Formula  System  Theory  Remark  Result
CH2CC adsorbed on Ru(0001) precovered with 3.9 O per nm²  1.02 nm² cell  RPBE//rev-vdW-DF2  the same calculation in rev-vdW-DF2 missed its lab check on clean surfaces  ΔE_f [CH4(g)/H2(g) reference] 4.59 eV; adsorption energy relative to that on the clean surface (positive = destabilized) 0.54 eV
Cl on O's site in amorphous In-Ga oxide (In:Ga = 2:1)  at an O site originally bonded to In at 2.08 Å, In at 2.14 Å, In at 2.15 Å, In at 2.40 Å, Fermi level at the conduction band minimum, against ½Cl2 and ½O2  HSE06  a learned potential made the glass; not checked against measurements; one site in one model  formation energy at charge +1 2.25 eV